gas-phase conversion of HfF4 to HfClF3 via protonolysis by HCl with release of HF by r²SCAN-D4//ωB97X-D3(BJ) (remark: the same calculation in ωB97M-V missed its lab check on transition metals' reaction enthalpies) => H(products) − H(reactants) at 298 K 24.3 kJ/mol
F atom elimination from MoH2F3 upon gas-phase electron capture to leave the MoH2F2⁻ anion by ωB97M-V//ωB97X-D3(BJ) (remark: not checked against measurements; a ground state's spin is unsure) => thermochemical threshold at 0 K 2.90 eV
amorphous porous organosilicate (SiCOH) with a 2:3 molar ratio of methyl groups to silicon (Si27C18O45H54 structural model), reaction Si-O + HCl → Si-Cl + H-O of one molecule with one Si-O bond, for one 1.63 Å Si–O bond selected for low transition-state energy, attacked Si coordinated by 3 O and 1 C, leaving O by 2 Si, Si–O–Si angle 144° by r²SCAN+rVV10 (remark: the glass is a bond-switching model) => ZPVE contribution to the reactant-complex energy (w.r.t. the infinitely separated molecule and glass) 0.06 eV, ZPE correction to ΔE_rxn (relative to the separated gas molecule and glass) 0.12 eV
cleavage of the Hf–HN(CH3)2 bond in adsorbed Hf(HN(CH3)2)(NH2), yielding Hf(NH2)* + HN(CH3)2*, on Hf/N-terminated HfN(100) by optB88-vdW//rev-vdW-DF2 (remark: this method puts whole depositions too far uphill; the program warned about an electronic state) => ΔE of reaction with adsorbates at infinite separation 0.06 eV
[MoO2(C2H4NO2)(OH)(H2O)](aq) + C2H5NO2(aq) = [MoO2(C2H4NO2)(C2H5NO2)(OH)](aq) + H2O, ligand, in any protonation state: glycinate by ωB97M-V/C-PCM//B3LYP-D4 with no outer waters (remark: not checked against measurements, and ωB97M-V/SMD's mean absolute error on binding constants is 8.1 log units) => decimal logarithm of the equilibrium constant K at 25 °C 5.8
α-cristobalite SiO2(101) with 4.9 single silanols per nm², C atom (in C5H13OSi; bonded to 3 H and C; one of 2 alike) of the adsorbed product of the step O-SiMe2(NMe2)* + iPrOH → O-SiMe2(OiPr)* + HNMe2 (earlier: SiMe2(NMe2)2 binds at O-H and loses NMe2 as HNMe2), coverage 0.61 per nm² by HSE06 ΔSCF on r²SCAN+rVV10 geometries (remark: its lab check passed, but had no case like this; the product may have lower forms) => C 1s XPS binding energy referred to the vacuum level of the surface before adsorption and calibrated to a single measured peak 290.54 eV
bare Mo(110), reaction Mo(NMe2)4 → Mo(NMe2)3* + NMe2* (Mo(NMe2)4 = tetrakis(dimethylamido)molybdenum), 1.12 nm² cell, gas at 10 Pa by transition-state theory on optB88-vdW//r²SCAN+rVV10 (remark: r2SCAN+rVV10 missed its lab check on sticking probabilities; a higher saddle may lie on the way; other bonds change too) => log10 of the backward rate constant (s⁻¹) at 250 °C 3.5, base-10 logarithm of the reactive sticking coefficient, 250 °C 0.0
Sn in place of one W atom 4.4 Å below the W(110) surface by rev-vdW-DF2 => height of the tin atom over the uppermost atoms of the pristine surface -4.42 Å, Sn off-centering distance 0.00 Å, shortest Sn–W distance 2.81 Å, Bader effective charge of Sn 0.01 e, largest atomic displacement in the host lattice 0.09 Å